Simulation summary

Within r2SCAN, a gold atom occupying a germanium lattice site in ordered Ge0.25Si0.75 [P-4m2, tetragonal] (alloy with an ordered atomic arrangement) (remark: this charge state isn't settled; may be far off, from a poor partition) is found to have a Bader charge of the Au atom (defect charge +1) of -1.13 e.
Within r2SCAN-D4//ωB97X-D3(BJ), the gas-phase dissociative electron attachment e⁻ + ZrF4(PMe3) → ZrF3(PMe3) + F⁻ (remark: not checked against measurements) is found to have a thermochemical threshold energy at 0 K of 3.35 eV.
Within RPBE + a Boltzmann size-effect model, fluorite-type platinum dialuminide [Fm-3m, cubic] (grain-boundary-free, perfectly rough surfaces (p = 0), orientationally averaged) (remark: not checked against measurements; its bulk resistivity comes from a calculation that missed its lab check) is found to have a thin-film resistivity at 295 K (5 nm thick) of 15.2 μΩ cm, a thin-film resistivity at 295 K (10 nm thick) of 11.3 μΩ cm, a thin-film resistivity at 295 K (20 nm thick) of 9.23 μΩ cm and a thin-film resistivity at 295 K (50 nm thick) of 7.96 μΩ cm.
Within CCSD(T)//ωB97X-D3(BJ), dissociative electron attachment to gas-phase Si(CF3)Cl2 forming CF3⁻ and SiCl2 (remark: not checked against measurements) is found to have a thermochemical threshold energy at 0 K of -0.07 eV.
Within HSE06 on r2SCAN+rVV10 geometries, wurtzite GaN with 8.33% Gd on the cation sublattice ((0001) epitaxial film, -1% biaxial strain, alloy modeled by one Ga44Gd4N48 SQS) (remark: this method missed its lab check; 4f levels left out) is found to have a calculated band gap (counting any defect levels) of 3.3 eV.
Within ωB97X-D3(BJ), gaseous Ta(NMe2)2 (name: bis(dimethylamido)tantalum) is found to have a zero-point energy of 4.461 eV.
Within r2SCAN+rVV10, a Cl atom (bonded to Ta; Cl-Ta 2.26 Å; one of 2 alike) of intact adsorbed TaCl5 on amorphous Al2O3 with 7.2 F per nm² (coverage 0.90 per nm²) (remark: one small patch, and a learned potential made the glass; the surface is metastable, as it has a lower form; a bond of the surface opens) is found to have a height above the adsorbate-free surface's top heavy atom of 2.3 Å.
An antimony atom occupying a nitrogen lattice site in β-silicon nitride [P6_3/m, hexagonal] (N site surrounded by 3 Si atoms averaging 1.74 Å away, m_tot(q = -1) = 1 μB, m_tot(q = -2) = 0 μB, q = -2 not in its ground-state configuration) was studied in DD-r2SCAN (remark: it has rearranged away from the named sites; one charge is never the lowest (negative U); such barriers missed their lab check, and real ones can be far lower), where its classical capture barrier from the configuration-coordinate curves (electron capture at charge -1) equals 0.01 eV, its Marcus capture barrier (electron capture at charge -1) equals 0.00 eV and its Marcus capture barrier (hole capture at charge -2) equals 2.12 eV.
Within DD-RSH-CAM, In on C's site in 3C-SiC [F-43m] is found to have a distance from the In atom to its nearest neighbour, Si (charge +5) of 2.47 Å, a displacement of the In atom from the lattice site (charge +5) of 0.13 Å, a distance from the In atom to its nearest neighbour, Si (charge +4) of 2.40 Å, a displacement of the In atom from the lattice site (charge +4) of 0.16 Å, a distance from the In atom to its nearest neighbour, Si (charge +3) of 2.36 Å and a displacement of the In atom from the lattice site (charge +3) of 0.15 Å.
A Zn atom (bonded to 4 O; 3.11 Å from the defect) at interstitial H (charge +1; as a hydroxyl; nearest metals Zn at 2.5 Å, Zn at 2.5 Å, Zn at 2.5 Å, In at 2.6 Å and Zn at 3.1 Å) in In-Ga-Zn oxide (amorphous, 1:3:6 metal atomic ratio) was studied in r2SCAN (remark: such values missed their lab check; a learned potential made the glass), where its quadrupole coupling C_Q of ⁶⁷Zn equals 22.6 MHz and its field-gradient asymmetry η equals 0.41.
the abstraction WOF4(g) + H(g) → WOF3(g) + HF(g) was studied in transition-state theory with Eckart tunneling on r2SCAN-D4//ωB97X-D3(BJ) (remark: not checked against measurements; strong spin-orbit coupling is left out), where its log10 of the rate constant in cm³ molecule⁻¹ s⁻¹ (100 °C, high-pressure limit) equals -15.1, its log10 of the rate constant in cm³ molecule⁻¹ s⁻¹ (200 °C, high-pressure limit) equals -14.3, its log10 of the rate constant in cm³ molecule⁻¹ s⁻¹ (300 °C, high-pressure limit) equals -13.7 and its log10 of the rate constant in cm³ molecule⁻¹ s⁻¹ (400 °C, high-pressure limit) equals -13.1.
Sc-doped wurtzite AlN (25% of cations replaced), dopants in full columns along [0001] (fully relaxed Al36Sc12N48 supercell) was studied in HSE06 (remark: this method missed its lab check), where its calculated band gap (counting any defect levels) equals 4.8 eV.